Within r²SCAN+rVV10, a neutral tungsten-site vacancy (V(W)) in Ta3W2Fe in P4/mmm (24-atom simulation cell) is found to have a density of states within about 0.4 eV of the Fermi energy of 0.742 states/eV per atom, a spin polarization near the Fermi level of 10.54 %, a M_tot per cell of 3.366 μ_B and a maximum site-projected spin moment of 1.809 μ_B.

Ti3IrRh2 in P4/mmm was studied in HSE06, where its theoretical bandgap equals 0.00 eV.

Ti5CN4 in I4/mmm was studied in PET-MAD-S 1.6 (machine-learned potential), where its lowest zone-center optical phonon frequency (negative if imaginary) equals 143.2 cm-1.

Within HSE06, a neutral silicon-on-tin antisite (Si(Sn)) (next to 1 Ge, 2 Si and 1 Sn) in ordered Sn0.25Ge0.625Si0.125 in Cm (32-atom simulation cell) is found to have a density of states within about 0.4 eV of the Fermi energy of 0.027 states/eV per atom.

Within r²SCAN, Mn substituting for Mg in MgTi in P4/nmm (1 in 18) is found to have a density of states within about 0.4 eV of the Fermi energy of 0.610 states/eV per atom, a spin polarization near the Fermi level of -9.32 % and a maximum site-projected spin moment of 4.250 μ_B.

K4Cu2AsSb in Amm2 was studied in HLE17, where its theoretical largest gap near EF equals 1.561 eV and its theoretical ε(lowest unoccupied) − ε(highest occupied) equals 1.561 eV.

Within r²SCAN, a neutral Pt-on-Cr antisite in CrPt in P4/mmm (32-atom cell) (remark: not the ground state) is found to have a density of states within about 0.4 eV of the Fermi energy of 1.040 states/eV per atom, a spin polarization near the Fermi level of 35.39 %, a M_tot per cell of 36.74 μ_B and a maximum site-projected spin moment of 2.864 μ_B.

Within r²SCAN, tin replacing antimony (Sn(Sb)) in ordered SrPd2P1.5Sb0.5 in P-4m2 (1-in-4 replacement) is found to have a substitutional energy of 0.05 eV.

Within HSE06, a neutral Zn-on-In antisite in YInZnS3 in Cmcm (36-atom cell, from the pure elements) (remark: doubtful: the cell's symmetry or starting geometry may have kept it from a lower structure) is found to have a defect formation energy of 1.48 eV.

Boron replacing carbon (B(C)) (next to 6 Ti) in Zr2WTi2C5 in R-3m (1-in-20 replacement) was studied in PET-MAD-S 1.6 (machine-learned potential), where its substitutional energy equals 1.19 eV.

Within BEEF-vdW, a (110) slab of Mg2Y3Ag in P4/mmm (5.2 Å thick film) (remark: doubtful: it includes the strain energy of another functional's geometry) is found to have an E_surf of 1.03 J/m2.

Within r²SCAN+rVV10, a neutral magnesium-site vacancy (V(Mg)) (site 2 of 3) in ordered Mg0.375Cd0.625S in R3m (48-atom supercell, elemental reference states) (remark: doubtful: it includes the strain energy of another functional's geometry) is found to have a defect formation energy of 6.52 eV.

Within HSE06, the (110) surface of Nb5Pd4Au in P4/mmm (7.9 Å film) is found to have an electron work function of 4.15 eV.

Within vdW-DF-C09, a neutral iridium-site vacancy (V(Ir)) (site 1 of 3) in Ir3PtGe4 in Pm (32-atom simulation cell) is found to have a density of states within about 0.4 eV of the Fermi energy of 0.321 states/eV per atom.

The (11-20) surface of CaLaPTe in R3m (10.8 Å film) was studied in SevenNet-0 (machine-learned potential), where its E_surf equals 0.80 J/m2.

Silicon replacing germanium (Si(Ge)) in CaRh6Ge3Sb in P-6m2 (1-in-9 replacement) was studied in HSE06, where its substitutional energy equals -0.49 eV.